First-principles data

Compound & Space group & System & Functional & Remark & Result \\
\hline
SiBr$_3$I* → SiBr$_3$* + I* on the Si-terminated C54-TiSi$_2$(111) surface & - & - & harmonic transition-state theory on r2SCAN+rVV10//rev-vdW-DF2 & the same calculation in rev-vdW-DF2 missed its lab check on barriers & log10(k$_f$/s⁻¹) at 200 °C 10.1; log10(k$_f$/s⁻¹) at 300 °C 10.5; log10(k$_f$/s⁻¹) at 400 °C 10.8; log10 of the reverse reaction rate per site in s⁻¹ at unit coverages and 300 °C -0.2; log10 of the reactive sticking probability at 300 °C -2.6 \\
amorphous Al$_2$O$_3$ with 7.2 F/nm² & - & top Al atom (originally bonded to 2 O and 2 F), surface unit cell of 1.11 nm² & r2SCAN+rVV10 & one patch of a glass that a learned potential made; the surface is metastable, as it has a lower form & Bader charge of the Al atom 2.60 e; bond length from the Al atom to its nearest bonded surface atom 1.75 angstrom \\
reaction Sc(SH)$_2$(g) + e⁻ → Sc(SH)⁺(g) + SH⁻(g) + e⁻ & - & - & PBE0-D3(BJ)//ωB97X-D3(BJ) & not checked against measurements & thermochemical threshold at 0 K 7.90 eV \\
C6H6 adsorbed on Mo(321) & - & - & optB88-vdW//rev-vdW-DF2 & the same calculation in rev-vdW-DF2 missed its lab check & adsorption energy (negative values indicate binding) -2.26 eV; ΔE$_{form}$ (ref. CH$_4$(g) and H$_2$(g)) 4.01 eV \\
indium-doped Al$_{0.67}$Sc$_{0.33}$N, hexagonal BN-like polymorph with planarity enforced, 16.7% cation-site doping & - & fully relaxed, single Al$_{24}$Sc$_{16}$In$_8$N$_{48}$ SQS & r²SCAN & not checked against measurements & unit-cell dimension a 3.504 angstrom; lattice constant c 4.432 angstrom \\
an O vacancy with added H near the interface of amorphous Al2O3 on amorphous InGa3Zn2O8 & - & 1.1 Å into the amorphous InGa3Zn2O8 from interface 1 & r²SCAN & one site in one model; a lower structure may be missing; the passivant doesn't stay bonded at the defect; includes a wider rearrangement of the stack; an unsure charge correction; not checked against measurements & defect passivation energy, H$_2$ molecule reference, mid-gap Fermi level of amorphous InGa$_3$Zn$_2$O$_8$ (negative = energy released) -1.70 eV \\
pristine am-InGaZnO$_4$ surface & - & C atom (bonded to H, 2 C and Hf; one of 5 alike) of intact adsorbed HfCp(NMe2)3, areal coverage of 0.86 per square nanometer & r2SCAN ΔSCF on r2SCAN+rVV10 geometries & not checked against measurements; one small patch, and a learned potential made the glass & ΔE$_B$(C 1s) vs. C bonded to H, 2 C and Hf in HfCp(NMe2)3(g) 0.85 eV; initial-state part of the C 1s shift (relative to C bonded to H, 2 C and Hf in gaseous HfCp(NMe2)3) 1.63 eV; final-state (screening) part of the C 1s shift (relative to C bonded to H, 2 C and Hf in gaseous HfCp(NMe2)3) -0.78 eV \\
copper (111) (clean starting surface, added chlorine coverage 4.6 nm⁻²) & - & recoil ejection of Cl from the surface, outermost Cl atom with 3 Cl-Cu bonds to the surface, 3.74 eV recoil along the outward surface normal, 0.66 nm² cell, 0 K, single trajectory & r2SCAN molecular dynamics & - & potential energy gain after 13.36 fs 0.67 eV; potential energy gain after 25.07 fs 1.44 eV; potential energy gain after 42.01 fs 2.20 eV; potential energy gain after 63.47 fs 2.74 eV; potential energy gain after 85.17 fs 3.01 eV \\
a-SiOC (9 at.% C, H-free, Si$_{42}$C$_{10}$O$_{64}$ supercell) & - & reaction Si-O + HF → Si-F + H-O of one molecule with one Si-O bond, one representative site, d(Si–O) = 1.61 Å, ∠Si–O–Si = 122°, attacked Si bound to 4 O, leaving O to 2 Si & PBE0-D3(BJ) on r2SCAN+rVV10 geometries & the same calculation in r2SCAN+rVV10 missed its lab check on reaction energies; the glass is a bond-switching model; the attacked bond doesn't fully break & energy change on reaction, starting from the free gas and the gas-free glass (negative when favoured) 0.26 eV \\
OH-terminated amorphous Ta$_2$O$_5$ (4.7 OH nm⁻²) & - & tetrakis(ethylmethylamido)hafnium adsorbed, 1.27 nm² surface unit cell & transition-state theory on rev-vdW-DF2//r2SCAN+rVV10 & not checked against measurements; crowded by its periodic images; one patch of a glass that a learned potential made; the slab has a lower form & Arrhenius activation energy for molecular desorption (250 °C) 1.61 eV; log10 of the molecular desorption rate constant in s⁻¹ at 150 °C 3.1; log10 of the molecular desorption rate constant in s⁻¹ at 250 °C 6.8; log10 of the molecular desorption rate constant in s⁻¹ at 350 °C 9.2; log10 of the molecular desorption rate constant in s⁻¹ at 450 °C 11.0 \\
diamond cubic Si & Fd$\bar{3}$m & beryllium interstitial ($\mathrm{Be_{i}}$), overall spin moment 0 μB when the defect charge is +2, 1 μB when it is +1 & r²SCAN & such values missed their lab check & Franck–Condon energy E$_{FC}$ in final charge state +2, from the ground-state geometry of initial charge state +1 0.11 eV; Franck–Condon energy E$_{FC}$ in final charge state +1, from the ground-state geometry of initial charge state +2 0.01 eV \\
indium zinc oxide (amorphous, 1 In per 1 Zn) & - & Zn atom (bonded to 4 O; 3.21 Å from the defect) at interstitial H (charge -1; as a hydroxyl; nearest metals In at 2.3 Å, In at 2.7 Å, Zn at 2.8 Å, In at 2.8 Å and Zn at 3.0 Å) & LAK on r2SCAN geometries & such values missed their lab check; a learned potential made the glass; it may ionize in a larger cell; metals trap two of the electrons, and in HSE06 such forms are almost never as stable as charge +1; includes a lasting rearrangement of the glass & ⁶⁷Zn quadrupolar coupling constant C_Q 13.9 MHz \\